Formula; Symmetry; System; measured; Functional; Remark; Result
3R graphite (C); -; -; "a = 2.46, c = 10.1 Å (graphite, rhombohedral (β)); C (hexagonal, P63/mmc): density = 2.25 g/cm³ (293 K)"; rev-vdW-DF2; -; "lattice parameter a 2.466 Å; unit cell dimension c 9.892 Å; crystal density 2.298 g cm⁻³; mean distance to the closest neighbouring atom 1.424 Å; average spacing between neighboring layers 3.297 Å"
ordered MoSe₁.₅Te₀.₅; #156; neutral V_Se center (site 3 of 3), 24 atoms per supercell, pure elements as reference; -; LDA; -; defect formation energy 3.38 eV
NbS₂Cl₂; #12; free-standing 2D crystal, 2-layer; -; rev-vdW-DF2; -; electron affinity (EA) 4.29 eV
HfS₂; #194; free-standing 2D crystal, 4-layer; -; PBE+D3(BJ); -; cleaving energy 0.40 J m-2
In₃Se₂S; #8; free-standing 2D crystal, 1 ML; -; optB88-vdW; doubtful; valence band maximum below the vacuum level 6.17 eV
alpha-quartz GeO2; P3121; (0001) surface, 9.6 Å film; -; PBE+D3(BJ); doubtful: it includes the strain energy of another functional's geometry; E_surf 0.66 J m-2
VCo2Sn; Fm-3m; -; -; PBE; -; largest atomic spin magnetic moment 1.114 Bohr magnetons
rock-salt ScN; Fm-3m; (110) surface, 6.4 Å film; -; PBE; -; "mean distance to the closest neighbouring atom 2.082 Å; separation of the film's two opposite outermost atomic planes 4.539 Å; minimum interatomic distance 2.079 Å"
InS; #194; free-standing 2D crystal, 1 ML; bulk InS (β, orthorhombic): smallest direct gap = 2.58 eV; LDA; -; calculated direct band gap 1.769 eV
ordered CdS₀.₅Se₀.₅; #123; (1 1 0) slab, 8.2 Å thick film; -; LDA; -; "mean distance to the closest neighbouring atom 2.675 Å; separation of the film's two opposite outermost atomic planes 5.744 Å; minimum interatomic distance 2.576 Å"
CuAlAsI; R3m; -; -; PBE+D3(BJ); -; average volume per atom 22.6 Å³ per atom
GeSc₂Te₄; #119; -; -; CHGNet 0.3.0 (machine-learned potential); -; average volume per atom 29.1 Å³ per atom
In7As4Sb3; P1; Sn substituting for In (site 2 of 4), 1 in 14; -; r2SCAN; doubtful; substitutional energy 0.95 eV
Fe₂Si; #164; (101̄0) slab, 10.2 Å thick film; -; PBE; -; E_surf 2.14 J m-2
W₂TiCN₂; #187; Mo_W center, 1 in every 8 substituted; -; PBEsol; -; "lattice parameter a 2.865 Å; unit cell dimension c 8.362 Å; average of the 6 shortest interatomic distances from the doping site 2.162 Å; atomic volume change ΔΩ/Ω0 -0.121 %"
MgO; #225; (1 1 0) slab, 10.5 Å thick film; MgO (Fm-3m): ionisation energy = 6.7 eV (MIES); HSE03; -; valence band maximum below the vacuum level 5.58 eV
ordered InSe₀.₅S₀.₅; #6; -; -; r2SCAN+D3(BJ); -; formation energy from the elements -0.70 eV atom⁻¹
ordered Si₀.₅Ge₀.₂₅Sn₀.₂₅; #156; neutral V_Si center (next to 1 Ge and 3 Sn), 36 atoms per supercell, pure elements as reference; -; PBEsol; doubtful: it includes the strain energy of another functional's geometry; defect formation energy 0.88 eV
ordered PtGe₀.₅Si₀.₅; #6; -; -; WC; -; density of electronic states g(E) within roughly 0.4 eV on either side of the Fermi level 0.271 states/eV per atom
Sr2TiO4; Immm; neutral O vacancy (site 3 of 3), under -0.75% of biaxial strain in the (100) plane, 35-atom cell, from the pure elements; -; MACE-MPA-0 (machine-learned potential); -; defect formation energy 5.13 eV
NiFe₄; #69; (0 1 0) slab, 6.0 Å thick film; -; PBE; -; "mean distance to the closest neighbouring atom 2.450 Å; separation of the film's two opposite outermost atomic planes 4.007 Å; minimum interatomic distance 2.393 Å"
cubic TiH₂; -; F_H center, 1 in every 16 substituted; -; r2SCAN; -; density of electronic states g(E) within roughly 0.4 eV on either side of the Fermi level 0.536 states/eV per atom
MoW₂Si₆; #21; (0 0 1) slab, 13.2 Å thick film; -; r2SCAN; -; "mean distance to the closest neighbouring atom 2.499 Å; separation of the film's two opposite outermost atomic planes 11.10 Å; minimum interatomic distance 2.434 Å"
GeSSe; #10; free-standing 2D crystal, 5-layer; -; PBE+D3(BJ); doubtful: the cell may not be fully relaxed; "out-of-plane distance between the outermost atoms 26.81 Å; average spacing between neighboring layers 5.931 Å"